First-principles data

| compound | system | functional | remark | estimated final outward KE of escaped HfCl$_4$ following a recoil of 3.703 eV [eV] |
|---|---|---|---|---|
| reconstructed clean m-HfO$_2$(001) surface, subsequently with O exchanged for 2 Cl (5.7 per nm²) | recoil ejection of HfCl4 from the surface, kick along the outward normal to the group HfCl4 as a whole with ligands that it shared with its neighbours, which has 1 Hf-O and 2 Cl-Hf bonds to the surface and whose Hf lies 1.98 Å below the highest atom, 1.06 nm² cell at 0 K | r2SCAN molecular dynamics | not checked against measurements; may be off, as the trajectory didn't conserve energy well | 0.01 |